DFT results

Cu2HgSiS4 (I-42m) by HSE06 => formation energy -0.51 eV/atom
TiSe2 (Fd-3m) by vdW-DF3-opt2 => formation energy -1.13 eV/atom